## Ni2Nb [P6/mmm, hexagonal]
HISS results
bulk modulus: 220 GPa

## Pt2Cu5Fe [I4/mmm, tetragonal]
MACE-MPA-0 (machine-learned potential) results
remark: not the ground state
bulk modulus: 160 GPa